According to r2SCAN+rVV10, a parallel bilayer of H-WTe2 on H-MoTe2 sliding from AbA BcB to AbA CaC stacking (site letters run upward, cations lowercase and anions uppercase, layers constrained to equal in-plane lattice constants) (remark: not checked against measurements) has an E_barrier for sliding from AbA CaC of 19.12 meV per unit cell, a sliding energy barrier per unit area from AbA CaC stacking of 1.763 meV/Å^2, a sliding barrier (out of AbA BcB stacking) of 17.14 meV per unit cell and an ideal interlayer shear strength for sliding from AbA CaC stacking of 431 MPa. At the r2SCAN level, polar orthorhombic (Pca21) ZrO2 with Nd on 6.25% of the cation sites and compensating vacancies on 1.56% of the O sites ((001) film at +2% biaxial strain, one quasi-random Zr30Nd2O63 cell, single domain, axis 1 the long one and 3 along the polarization as counted from fluorite) (remark: not checked against measurements) shows an elastic stiffness coefficient c44 (Voigt notation) of 73 GPa, an elastic stiffness coefficient c55 (Voigt notation) of 44 GPa and an elastic stiffness coefficient c66 (Voigt notation) of 78 GPa.